Calculated properties

Task: estimate the r2SCAN meta-GGA result for Nb2P in Pnma.
Answer: density of states within about 0.4 eV of the Fermi energy 0.571 states/eV per atom